Q: What does r²SCAN with HSE06 band edges give for In substituting for Cd (In_Cd) in rock-salt CdS (in the growth that favours it most) (remark: Its formation energy is below zero at every Fermi level, so either the crystal takes up this defect in bulk, or a competing phase that would limit it isn't listed)?
A: The defect formation energy at mid-gap is -0.82 eV.

Q: What does HSE06 hybrid DFT give for Cl on O's site in cubic Sc2O3 (Ia-3)?
A: The emission FWHM at 300 K for hole capture in charge state 0 is 0.68 eV.

Q: What does HSE06 hybrid DFT give for an O self-interstitial next to an O self-interstitial (Oᵢ–Oᵢ) in HfO₄Zr (Pc) (an ordered alloy) (remark: the host may rearrange around O_i–O_i(+4); O_i–O_i(+4) may not be converged; shallow levels aren't counted)?
A: The maximum stable charge is 4 e.

Q: What does r²SCAN with HSE06 band edges give for a Ge-site vacancy (V_Ge) in Be₂GeP₄Si (I4̄) (in the growth that favours it most) (remark: further charges may be stable)?
A: The energy of formation for net charge +2 with the electron chemical potential at the VBM is 1.72 eV, the energy of formation for net charge +1 with the electron chemical potential at the VBM is 2.00 eV, the energy of formation for net charge 0 with the electron chemical potential at the VBM is 2.81 eV, the energy of formation for net charge -1 with the electron chemical potential at the VBM is 4.89 eV, the energy of formation for net charge -2 with the electron chemical potential at the VBM is 6.34 eV and the energy of formation for net charge -3 with the electron chemical potential at the VBM is 8.23 eV.

Task: estimate the CCSD(T) embedded in RPA+ result for H hopping between interstitial positions in AlAs (charge state -1) (remark: The region's orbitals weren't clearly set apart from the rest in both structures, so the two regions may not be alike).
Answer: migration barrier in all three dimensions 1.29 eV

Task: estimate the r2SCAN meta-GGA result for the (001) face of β-CaO₆P₂ (O-terminated, with PO₂ and O beneath).
Answer: calculated Eg,surf 5.09 eV

Q: What does r2SCAN meta-GGA give for the (105) face of CdCu₂S₄Si (I4̄2m) (Cu-terminated, with S and Cd beneath and, on the other side, S-terminated, with Cu, Si, S and S beneath)?
A: The mean specific surface energy is 0.52 J/m^2 and the average isotropic surface stress (positive = tensile) is 0.1 N/m.

Q: What does r²SCAN with HSE06 band edges give for Zn on Sc's site in ScF3 (Pm-3m)?
A: The charge-state transition level (0/-) referenced to the VBM is 3.16 eV and the charge-state transition level (0/-) under the CBM is 5.63 eV.

Q: What does r2SCAN meta-GGA give for the (0001) surface of Ni7B3 (P63mc) (ending in 4 Ni over 3 Ni)?
A: The work function is 4.78 eV.

Q: What does HSE06 hybrid DFT give for the (100) face of S₃TaTl (Pnma) (terminated by Tl (out of TlS), with S, half a layer of S, Ta, TlS, S (out of TlS) and Ta beneath, from the bulk band edges)?
A: The electron affinity (EA) is 3.58 eV.

Task: estimate the r²SCAN with HSE06 band edges result for an O self-interstitial (Oᵢ) in BaGa₄O₇ (Pmn2₁) (in the growth that favours it most) (remark: further charges may be stable).
Answer: defect formation energy at mid-gap 2.58 eV

Q: What does r²SCAN+U give for the (100) face of FeO₆TaTi (P4₂nm) (terminated by 3 O, with FeTiTa beneath)?
A: The specific surface energy is 1.13 J/m^2.